DFT results

[r2SCAN] alpha-aluminum oxide, O self-interstitial paired with a H interstitial, charge +1, atom: O with 1 H at 1.05 Å, 4 Al at 1.91 to 2.29 Å and 1 O at 2.39 Å, 1.1 Å from the defect: QTAIM atomic charge of O in the ground state = -1.59 e, change in O Bader charge relative to the perfect crystal = 0.08 e
[r2SCAN] beryllium telluride [No. 216], (110) APB with an in-plane rigid-body translation, after sliding sideways from the ideal structure, repeated every 30 Å (remark: not checked against measurements): computed band gap of the perfect crystal = 2.376 eV
[harmonic transition-state theory on RPBE//rev-vdW-DF2] SiHCl2(a) → SiHCl(a) + Cl(a) on CoSi(100)-Co/Si: log10 of the forward rate constant in s⁻¹ at 200 °C = 10.7, log10 of the forward rate constant in s⁻¹ at 300 °C = 11.0, log10 of the forward rate constant in s⁻¹ at 400 °C = 11.3, log10 k_b (s⁻¹ per site, unit coverages) at 300 °C = 12.1
[HSE06 on r2SCAN geometries] amorphous InGaZnO4, Zn atom (neighbours O at 1.97, 1.99, 2.02, 2.23 and 2.33 Å; nearest metal Zn at 2.78 Å; 3.89 Å from the defect) at interstitial H (charge +1; as a hydroxyl; nearest metals Ga at 2.3 Å, Ga at 2.4 Å, Zn at 2.6 Å, Zn at 2.6 Å and Ga at 2.9 Å) (remark: such values missed their lab check; a learned potential made the glass): ⁶⁷Zn C_Q = 18.3 MHz, asymmetry η_Q of the quadrupole coupling tensor = 0.04
[harmonic transition-state theory on optB88-vdW//rev-vdW-DF2] reaction Ta((CH3)3CN)(CH3NCH2)(N(CH3)2)2* → Ta((CH3)3CN)(N(CH3)2)2* + CH3NCH2* on Al-terminated Al3Ta(110) (remark: the same calculation in rev-vdW-DF2 missed its lab check on barriers; the saddle has no imaginary mode on a rigid slab): log10 of the forward rate constant in s⁻¹ at 200 °C = 2.4, log10 of the forward rate constant in s⁻¹ at 300 °C = 4.5, log10 of the forward rate constant in s⁻¹ at 400 °C = 5.9, log10 k_b (s⁻¹ per site, unit coverages) at 300 °C = 5.4
[scalar-relativistic r2SCAN] neutral Nb atom interacting with a neutral Cs atom in vacuum, lowest electronic state found, head-on collision, by centre-of-mass energy (remark: not checked against measurements): minimum approach distance at an energy of 1 eV = 2.276 Å, minimum approach distance at an energy of 3 eV = 2.109 Å, minimum approach distance at an energy of 10 eV = 1.845 Å, minimum approach distance at an energy of 30 eV = 1.574 Å, minimum approach distance at an energy of 100 eV = 1.264 Å, minimum approach distance at an energy of 300 eV = 0.980 Å
[rev-vdW-DF2 on r2SCAN+rVV10 geometries] glassy SiO2 of low density, one Ne atom, at one cell's bottleneck, centred 2.93 Å from the nearest atom of the undisturbed glass, closest contact Ne to O 2.95 Å (remark: not checked against measurements; the glass is a bond-switching model; a lower path may be missing; the top is approximate, as no saddle converged): gas permeation barrier, taken as the maximum insertion energy along the easiest path through the glass with respect to the free gas = -0.05 eV, energy barrier for diffusion along the easiest path through the glass (highest point minus lowest-energy site) = 0.03 eV
[r2SCAN] the Σ3 (441)/(225)[1-10] asymmetric tilt grain boundary in fcc Al (remark: not checked against measurements): W_sep (to plain, relaxed crystal faces) = 1.90 J/m2, work of separation of the perfect crystal along the grain boundary planes = 2.18 J/m2
[HSE06] beta-silicon nitride, vacancy on the N sublattice paired with a Ti-for-Si substitution, charge 0, spin 1/2, on the N site with 3 Si at a mean 1.73 Å, about Cs symmetry: spin population summed over all N atoms = 0.16 electrons, spin population summed over all Si atoms = 0.21 electrons, spin population summed over all Ti atoms = 0.63 electrons
[LDA] α-In2Se3 bilayer with outward-facing fourfold-coordinated sides along the AbBcA BaCcB → AbBcA CbAaC sliding path, under a vertical pressure of 8 GPa, sites lettered from the bottom, anions in capitals (remark: not checked against measurements; a layer's own planes slip at some shifts, so it may keep its form only by symmetry; the stacking is a saddle in r2SCAN+rVV10 once the layers' own planes may shear): lattice constant a (taken from the isolated layer and kept fixed) = 3.982 Å
[harmonic transition-state theory on optB88-vdW//rev-vdW-DF2] reaction SiClN(C(CH3)(NCH3))(CH3)* → Me-amd* + SiCl* on Sc/Si-terminated ScSi(010) (axes c < a < b), Me-amd: N,N'-dimethylacetamidinate (remark: the same calculation in rev-vdW-DF2 missed its lab check on barriers; the program warned about an electronic state; the barrier may be far too high, as the path may not begin at the reactant's lowest pose; no saddle was found on the path; further bonds break past the saddle): log10 of the forward rate constant in s⁻¹ at 200 °C = 5.3, log10 of the forward rate constant in s⁻¹ at 300 °C = 6.8, log10 of the forward rate constant in s⁻¹ at 400 °C = 7.9
[r2SCAN] monoclinic hafnia [No. 14], Y-for-Hf substitution paired with a N-for-O substitution, charge +4, at a 3-fold site of O, C1 symmetry, local vibrational mode: the highest of 3, mainly a stretch of O-N (remark: its lab check passed, but had no case like this): harmonic vibrational frequency = 1339 cm^-1, harmonic vibrational frequency with the defect's ¹⁴N replaced by ¹⁵N = 1314 cm^-1, ¹⁸O-labelled mode wavenumber in the harmonic approximation (label replacing one ¹⁶O at 1.25 Å from the N of the defect) = 1308 cm^-1